| formula | symmetry | functional | calculated band gap [eV] |
|---|---|---|---|
| CaLa3Pt2 | #26 | DFT-HSE06 | 0.00 |